r2SCAN+rVV10 gives Tl2Hg3Te4 (C2/c) a ρ of 8.72 g/cc, an energy above the lowest-energy combination of other phases of -19 meV/atom and an energy of cohesion of 2.12 eV atom⁻¹.

GW (G₀W₀@r2SCAN) predicts that O5SSi (I422, No. 97) (start: r²SCAN) has a calculated bandgap energy of 10.1 eV.

HSE06 hybrid DFT predicts that cubic Br6K2Pt has a calculated bandgap energy of 2.0 eV.

HSE06 hybrid DFT predicts that F5ThTl (C2/m, No. 12) has a calculated smallest direct gap of 5.59 eV.

r2SCAN meta-GGA predicts that RbRaBr3 (Pnma) has a cell volume per atom of 40 Å³/atom.

HSE06 hybrid DFT predicts that β-AgBiSe2 has a magnetic moment of 0.0 μB/atom.

r2SCAN+rVV10 predicts that GeTe2Tl (C2/c, No. 15) has a cell volume per atom of 31 Å³/atom.

r2SCAN meta-GGA gives hexagonal InSc3 (P6_3/mmc, No. 194) a calculated bandgap energy of 0.0 eV.

GGA-PBE predicts that ErTi3Bi4 (Fmmm) has a compression modulus of 73 GPa.

r2SCAN meta-GGA predicts that CoFeGeRh (F-43m, No. 216) has a ρ of 9.41 g/cc, an energy above the lowest-energy combination of other phases of 133 meV/atom, an energy of cohesion of 4.93 eV atom⁻¹ and a density of states at the Fermi level of 0.59 per eV per atom.

r2SCAN meta-GGA predicts that Cs2F6InLi (Fm-3m, No. 225) has a clamped-ion dielectric permittivity ε(∞) of 2.36, a lowest optical phonon frequency at Γ of 85 cm⁻¹ and a highest optical phonon frequency for q → 0 including the nonanalytic term of 455 cm⁻¹.

r2SCAN+rVV10 gives Br3CsNi (P6_3/mmc, No. 194) a compression modulus of 28 GPa.